Simulation summary

r2SCAN+D3(BJ)+SOC predicts that Rh3W (Pmmn) (remark: doubtful: it includes the strain energy of another functional's geometry) has an energy of formation of -0.26 eV per atom. vdW-DF3-opt1 gives a (100) film of InCuAu3 (film thickness ~8 Å, plane indexed on the ordered lattice) a work function of 4.78 eV. MS-B86bl predicts that Ge at the Mn position in L21 Co2MnSi (sublattice concentration 1/8) (remark: doubtful: it includes the strain energy of another functional's geometry) has a substitution energy of 0.89 eV. PET-OMat-S (machine-learned potential) gives a neutral interstitial He atom in Cu3Ni (C2/m) (32-atom supercell, Cu-rich conditions) a defect formation energy of 10.05 eV. PBEsol+SOC predicts that InFe7C2 (Fm-3m) has a net moment of 1.18 μB per atom. HSE06 gives AlGaHgTe4 (I-4) a calculated widest gap near the Fermi level of 1.893 eV and a calculated gap between filled and empty levels of 1.893 eV. HSE06 gives a neutral Ca vacancy (site 1 of 2) in SnZrCa2N4 (P2/m) (simulation box of 32 atoms) a calculated widest gap near the Fermi level of 1.457 eV, a calculated gap between filled and empty levels of 0.155 eV, a net spin moment of the cell of 2 μB and a largest spin moment on one atom of 0.398 μB. MACE-MPA-0 (machine-learned potential) predicts that Na substituting for Sb in SnSb2Te4 (R-3m) (1 in 8) (remark: doubtful: it includes the strain energy of another functional's geometry) has a substitution energy of -1.02 eV. TM predicts that ZnTiO3 (zinc metatitanate) (P-1) (remark: doubtful: it includes the strain energy of another functional's geometry) has an energy of formation of -2.29 eV per atom. In the lab, ZnTiO3 (R-3) shows a formation enthalpy of -309.1 kcal/mol, or -2.681 eV/atom (298 K). HSE06 gives Cr at the Zr position (8-fold site) in Mn5Si3-type Zr5Si3 (sublattice concentration 1/20) a density of states within about 0.4 eV of the Fermi level of 0.418 states/eV per atom. HSE06 predicts that Au substituting for Cu in Ba2CuO4 (I4/mmm) (1 in 5) (remark: doubtful: the cells may differ in a second way, such as a distortion that only some of them made, so their differences needn't come from the stated change) has a density of states within about 0.4 eV of the Fermi level of 0.094 states/eV per atom. PBEsol predicts that a neutral Ni-on-Cu antisite in CuNiSrSi (P-6m2) (32-atom cell, chemical potentials of the pure elements) has a defect formation energy of -0.40 eV. HSE06 gives the (100) face of ordered InP0.5As0.5 (Pmn21) (6.3 Å slab) a calculated band gap of 1.15 eV. r2SCAN predicts that the (110) surface of Y3PdCu2 (P4/mmm) (9.7 Å film) has a density of states within about 0.2 eV of the Fermi level of 0.807 states/eV per atom. PBEsol gives the (001) face of Pd2Ca5 (C2/c) (7.6 Å slab) a work function of 2.95 eV. r2SCAN+SOC gives the (100) surface of V5Ru2 (C2/m) (13.9 Å film) a density of states within about 0.2 eV of the Fermi level of 0.871 states/eV per atom. vdW-DF3-opt1 gives the (10-10) surface of TiCoGe (P63mc) (13.7 Å film) (remark: doubtful: it includes the strain energy of another functional's geometry) a surface energy of 2.58 J/m². SCAN+rVV10 gives PdNb (P4/mmm) a density of states within about 0.2 eV of the Fermi level of 0.765 states/eV per atom and a mean Fermi velocity of 5.339 10⁵ m/s. EAM (force field) predicts that the (100) face of CuNi2Ti (Pmmn) (6.3 Å slab) has a surface energy of 1.67 J/m². r2SCAN gives the (110) face of InPt2Sc (P4/mmm) (21.9 Å slab) a surface energy of 0.91 J/m². SCAN+rVV10 predicts that Ca at the Ba position (site 1 of 2) in InHf2Ba3O9 (P-3m1) (sublattice concentration 1/6) (remark: doubtful: it includes the strain energy of another functional's geometry) has a substitution energy of 0.83 eV. MACE-MPA-0 (machine-learned potential) predicts that AlGa2LaMg (I-4m2) has a shear modulus (Hill average) of 43.09 GPa, a Young's modulus (Hill average) of 106.6 GPa, an elastic constant C11 of 116.6 GPa, an elastic constant C12 of 39.57 GPa, an elastic constant C13 of 46.25 GPa and an elastic constant C33 of 111.8 GPa. PBEsol gives CsLaSTe (R3m) a volume of 36.1 Å³ per atom. r2SCAN predicts that Mo substituting for Nb in Ca2LaNbO6 (Pc) (1 in 4) has a lattice constant a of 5.647 Å, a lattice constant b of 5.894 Å, a lattice constant c of 9.933 Å, a mean distance from the doped site to its 6 nearest neighbours of 1.982 Å and a change in volume per atom of -0.379 %.